Computed values

| Crystal | Symmetry | Theory | Remark | Result |
|---|---|---|---|---|
| tetragonal YSF | - | PBEsol | - | min. optical phonon freq. at Γ (imag. as negative) 112.5 cm⁻¹ |
| Co$_{2}$GaBiO$_{6}$ | R3 | PBEsol | not the ground state | bulk modulus B 164 GPa |